DFT results

Task: estimate the r2SCAN result for K₃La₃PtO₈ (R-3m, No. 166).
Answer: VB1–VB2 splitting 0.01 eV